1. Al(C2H5)(EtCp) adsorbed on Al/Ru-terminated RuAl(110): rev-vdW-DF2 (remark: this method missed its lab check; an adsorbate's ring lies on the surface, and has nearly left its metal; some starts fell apart, so it may be short-lived) formation energy relative to Al(s), CH4(g) and H2(g) 5.39 eV
2. gas-phase abstraction Cu(acac)2 + Cl → Cu(CH3C(O)CHC(CH2)O)(acac) + HCl, acac: acetylacetonate: transition-state theory with Eckart tunneling on r²SCAN-D4//ωB97X-D3(BJ) (remark: not checked against measurements) log10 of the high-pressure-limit rate constant (cm³ molecule⁻¹ s⁻¹) at 100 °C -9.4, log10 of the high-pressure-limit rate constant (cm³ molecule⁻¹ s⁻¹) at 200 °C -9.4, log10 of the high-pressure-limit rate constant (cm³ molecule⁻¹ s⁻¹) at 300 °C -9.3, log10 of the high-pressure-limit rate constant (cm³ molecule⁻¹ s⁻¹) at 400 °C -9.3
3. amorphous In-Ga oxide (In:Ga = 2:1), O atom (bonded to 3 In and 1 Ga at 1.94 to 2.34 Å), defect-free, quenched sample 6: r²SCAN with semicore states (remark: such values missed their lab check; a learned potential made the glass) C_Q (e²qQ/h) of ¹⁷O -2.59 MHz
4. gold dialuminide (Fm-3m, No. 225), freestanding nanowire (growth direction [100], diameter 0.59 nm), periodic Al6Au3 cell of 9 atoms, current parallel to the wire, at 300 K: RPBE on rescaled r²SCAN geometries (remark: not checked against measurements; partly reconstructed from the ideal cut; run without spin, though it may be magnetic) Sharvin conductance at a Fermi-level offset of -0.2 eV 1.18 G₀, Sharvin conductance at a Fermi-level offset of -0.1 eV 1.61 G₀, Sharvin conductance at a Fermi-level offset of +0.1 eV 2.03 G₀, Sharvin conductance at a Fermi-level offset of +0.2 eV 1.83 G₀